Computed values

1. FeCoNi3 (Cm): MEAM (force field) Hill shear modulus 83.43 GPa, aggregate Young's modulus Y (VRH) 218.6 GPa, highest Γ-point phonon frequency of the simulation cell 289.8 cm⁻¹, ΔH_mix relative to Fe2Ni3 (C2/m) and Co2Ni3 (C2/m) -7.806 meV/atom, ν_H 0.310, polycrystalline longitudinal elastic wave velocity v_l 5.934 km s⁻¹
2. Cd4 Hg3 S6 Se1 (Cm): PET-OMat-S (machine-learned potential) Hill shear modulus 16.60 GPa, aggregate Young's modulus Y (VRH) 44.84 GPa, ν_H 0.350
3. Cu2 Mn1 Ni2 Pd4 (Imm2): MACE-MPA-0 (machine-learned potential) Hill shear modulus 61.98 GPa, aggregate Young's modulus Y (VRH) 164.1 GPa, highest Γ-point phonon frequency of the simulation cell 233.5 cm⁻¹, ΔH_mix relative to MnPd4Cu4 (I4/mmm) and MnPd4Ni4 (I4/mmm) 5.421 meV/atom, ν_H 0.324, polycrystalline longitudinal elastic wave velocity v_l 4.916 km s⁻¹
4. Au2 Hg1 Y2 Zn2 (C2/m): PET-MAD-S 1.6 (machine-learned potential) Hill shear modulus 31.79 GPa, aggregate Young's modulus Y (VRH) 84.97 GPa, highest Γ-point phonon frequency of the simulation cell 205.6 cm⁻¹, ΔH_mix relative to Y2Au2Zn3 (C2/m) and Y2Au2Hg3 (C2/m) -13.49 meV/atom, ν_H 0.337, polycrystalline longitudinal elastic wave velocity v_l 3.516 km s⁻¹
5. N4 Ru1 Ti1 Zr2 (P2_1/m): SevenNet-0 (machine-learned potential) Hill shear modulus 45.49 GPa, aggregate Young's modulus Y (VRH) 126.5 GPa, ν_H 0.390, polycrystalline longitudinal elastic wave velocity v_l 5.973 km s⁻¹, v_t (polycrystal) 2.535 km s⁻¹, θ_D from elastic constants 379.5 K
6. MgRh2Bi4 (R-3m): MACE-MPA-0 (machine-learned potential) Hill shear modulus 20.87 GPa, aggregate Young's modulus Y (VRH) 54.84 GPa, elastic modulus C11 74.25 GPa, elastic modulus C12 35.52 GPa, elastic modulus C13 36.89 GPa, elastic modulus C33 75.12 GPa
7. Al2 Pd1 Pt8 (C2/m): EAM (force field) Hill shear modulus 60.86 GPa, aggregate Young's modulus Y (VRH) 168.9 GPa, ν_H 0.387, polycrystalline longitudinal elastic wave velocity v_l 4.369 km s⁻¹, v_t (polycrystal) 1.874 km s⁻¹, θ_D from elastic constants 255.7 K
8. Ca1 Cl2 Cs1 H1 (P4/mmm): PET-MAD-S 1.6 (machine-learned potential) Hill shear modulus 15.81 GPa, aggregate Young's modulus Y (VRH) 39.59 GPa, elastic modulus C11 62.56 GPa, elastic modulus C12 9.41 GPa, elastic modulus C13 13.79 GPa, elastic modulus C33 42.48 GPa
9. Cs2BiF6 (P-3m1): PBEsol Hill shear modulus 9.36 GPa, aggregate Young's modulus Y (VRH) 24.45 GPa, elastic modulus C11 35.46 GPa, elastic modulus C12 16.11 GPa, elastic modulus C13 14.97 GPa, elastic modulus C33 27.31 GPa
10. Co1 Fe2 Ni4 (R3m): PET-OMat-S (machine-learned potential) Hill shear modulus 71.50 GPa, aggregate Young's modulus Y (VRH) 187.9 GPa, elastic modulus C11 299.8 GPa, elastic modulus C12 129.9 GPa, elastic modulus C13 80.91 GPa, elastic modulus C33 333.7 GPa
11. CrFePd2Pt4 (P4/mmm): MACE-MPA-0 (machine-learned potential) Hill shear modulus 92.36 GPa, aggregate Young's modulus Y (VRH) 242.4 GPa, elastic modulus C11 357.2 GPa, elastic modulus C12 123.1 GPa, elastic modulus C13 169.4 GPa, elastic modulus C33 301.6 GPa
12. As1 Ga4 In1 Sb4 (Cm): PET-MAD-S 1.6 (machine-learned potential) Hill shear modulus 29.14 GPa, aggregate Young's modulus Y (VRH) 72.90 GPa, ν_H 0.251, Vickers hardness (empirical model) 4.400 GPa, polycrystalline longitudinal elastic wave velocity v_l 3.982 km s⁻¹, v_t (polycrystal) 2.296 km s⁻¹
13. C3 Ge2 Si2 Sn1 (P1): PBEsol Hill shear modulus 100.2 GPa, aggregate Young's modulus Y (VRH) 243.5 GPa, highest Γ-point phonon frequency of the simulation cell 740.8 cm⁻¹, ΔH_mix relative to SnGe5Si2 (I-4) and SnC5Si2 (I-4) 79.22 meV/atom, ν_H 0.215, Vickers hardness (empirical model) 15.13 GPa
14. Li4 Np1 O5 (I4/m): MACE-MPA-0 (machine-learned potential) Hill shear modulus 53.97 GPa, aggregate Young's modulus Y (VRH) 132.3 GPa, elastic modulus C11 126.3 GPa, elastic modulus C12 38.60 GPa, elastic modulus C13 56.46 GPa, elastic modulus C33 186.0 GPa
15. Bi3 Li12 O16 Ta1 (R3m): MACE-MPA-0 (machine-learned potential) Hill shear modulus 48.70 GPa, aggregate Young's modulus Y (VRH) 122.4 GPa, highest Γ-point phonon frequency of the simulation cell 774.6 cm⁻¹, ΔH_mix relative to Li3BiO4 (I-43m) and Li3TaO4 (I-43m) -8.598 meV/atom, ν_H 0.257, polycrystalline longitudinal elastic wave velocity v_l 5.126 km s⁻¹
16. Al1 Au1 S1 Se1 (Cm): HISS Hill shear modulus 30.37 GPa, aggregate Young's modulus Y (VRH) 81.08 GPa, highest Γ-point phonon frequency of the simulation cell 455.7 cm⁻¹, ΔH_mix relative to AuAlS2 (R-3m) and AuAlSe2 (R-3m) 6.846 meV/atom, ν_H 0.335, polycrystalline longitudinal elastic wave velocity v_l 4.284 km s⁻¹
17. In2 S2 Se1 (R-3m): MACE-MPA-0+D3(BJ) (machine-learned potential) Hill shear modulus 24.70 GPa, aggregate Young's modulus Y (VRH) 63.36 GPa, elastic modulus C11 112.0 GPa, elastic modulus C12 45.87 GPa, elastic modulus C13 24.03 GPa, elastic modulus C33 57.75 GPa
18. potassium hexafluoroiridate(V) (R-3m): SevenNet-0 (machine-learned potential) Hill shear modulus 3.44 GPa, aggregate Young's modulus Y (VRH) 9.64 GPa, elastic modulus C11 19.39 GPa, elastic modulus C12 16.23 GPa, elastic modulus C13 10.81 GPa, elastic modulus C33 36.40 GPa
19. Au2 Ga1 La1 Zn1 (I-4m2): PET-OMat-S (machine-learned potential) (remark: doubtful: it relaxed to a cell whose proportions differ from the given one's by over 8%) Hill shear modulus 14.98 GPa, aggregate Young's modulus Y (VRH) 42.39 GPa, elastic modulus C11 94.30 GPa, elastic modulus C12 78.33 GPa, elastic modulus C13 75.81 GPa, elastic modulus C33 100.0 GPa
20. Ba3 Pd4 Sr1 Te4 (C2): MACE-MPA-0 (machine-learned potential) Hill shear modulus 20.42 GPa, aggregate Young's modulus Y (VRH) 53.40 GPa, highest Γ-point phonon frequency of the simulation cell 149.6 cm⁻¹, ΔH_mix relative to BaPdTe (I41md) and SrPdTe (I41md) 4.381 meV/atom, ν_H 0.308, polycrystalline longitudinal elastic wave velocity v_l 3.331 km s⁻¹
21. AgZn4 (I4/mmm): PET-OMat-S (machine-learned potential) Hill shear modulus 12.53 GPa, aggregate Young's modulus Y (VRH) 35.46 GPa, elastic modulus C11 97.57 GPa, elastic modulus C12 54.82 GPa, elastic modulus C13 61.56 GPa, elastic modulus C33 74.74 GPa
22. Cd2 Hg3 S1 Te4 (Cm): PET-MAD-S 1.6 (machine-learned potential) Hill shear modulus 12.40 GPa, aggregate Young's modulus Y (VRH) 33.73 GPa, ν_H 0.360, polycrystalline longitudinal elastic wave velocity v_l 2.884 km s⁻¹, v_t (polycrystal) 1.347 km s⁻¹, θ_D from elastic constants 140.4 K
23. Cu1 Fe1 Pd4 Pt3 (Fmm2): SevenNet-0 (machine-learned potential) Hill shear modulus 40.99 GPa, aggregate Young's modulus Y (VRH) 113.7 GPa, highest Γ-point phonon frequency of the simulation cell 178.4 cm⁻¹, ΔH_mix relative to FePt4Pd4 (I4/mmm) and FeCu4Pd4 (I4/mmm) -19.26 meV/atom, ν_H 0.386, polycrystalline longitudinal elastic wave velocity v_l 3.959 km s⁻¹
24. Hg2 S6 Se1 Zn5 (Cm): PBEsol Hill shear modulus 27.29 GPa, aggregate Young's modulus Y (VRH) 72.50 GPa, ν_H 0.328